First-principles data

(Ti_WV_S) pair in suspended monolayer 2H-WS₂ | r2SCAN+rVV10 (remark: not checked against measurements) | formation energy when neutral (from hcp Ti, bcc W and α-S) 2.41 eV